SrInPuCl6 (space group P-31c) | r²SCAN+U | calculated band gap 2.0 eV
YZr3Ru4 (space group R-3m) | r2SCAN meta-GGA | absorption of a small sphere in water (400 to 700 nm) 11 μm²/μm³ | absorption of a small sphere in water (700 to 1350 nm) 4.6 μm²/μm³
Cs2AuF6 (space group C2/m) | r2SCAN meta-GGA | electron density of states mass 15 m_e | effective density of conduction states at 300 K 1.5e+21 per cm³ | distance to the next conduction band of its spin 0.00 eV | hole density of states mass 23 m_e | effective density of valence states at 300 K 2.7e+21 per cm³ | distance to the next valence band of its spin 1.27 eV
Zr4Ru7Si6 (space group Im-3m), ruthenium-99 Mössbauer spectra | r2SCAN meta-GGA | mean isomer shift against Ru metal -0.18 mm/s
La2CuAs3O (space group Pnma) | r2SCAN meta-GGA | mean Bader basin volume (La) 21.0 Å³ | mean Bader basin volume (Cu) 13.4 Å³ | mean Bader basin volume (As) 26.2 Å³ | mean Bader basin volume (O) 15.0 Å³
Co2NpBr8 (space group C2/m) | HSE06 hybrid DFT | calculated least direct gap 1.92 eV
Fe3Ir (space group Immm) | r2SCAN meta-GGA | bulk modulus 213 GPa
Ca2GdBiO6 (space group R3), gadolinium-155 Mössbauer spectra | r2SCAN meta-GGA | isomer shift against a source in SmPd3 (Gd) 0.46 mm/s | quadrupole coupling (Gd) 2.75 mm/s | field gradient Vzz (Gd) 6.26 ×10²¹ V/m² | field gradient's asymmetry (Gd) 0.00
ScNb4Ru5 (space group P4/mmm) | r2SCAN meta-GGA | mean Bader basin volume (Sc) 9.9 Å³ | mean Bader basin volume (Nb) 13.2 Å³ | mean Bader basin volume (Ru) 19.2 Å³
HgInUBr6 (space group P-31c) | r²SCAN+U | mean electron effective mass 16.00 electron masses
Sc2CoAl4Ge2 (space group I4/mmm) | r2SCAN meta-GGA | electrons per atom (filled shells, Ge 4s) 1.4 | band centre from the Fermi level (filled shells, Ge 4s) -8.93 eV | electrons per atom (filled shells, Ge 4p) 3.2 | band centre from the Fermi level (filled shells, Ge 4p) -3.17 eV
YMg3Au2 (space group Pmc2_1) | r2SCAN meta-GGA | states at Fermi level with spin-orbit coupling 0.45 per eV per atom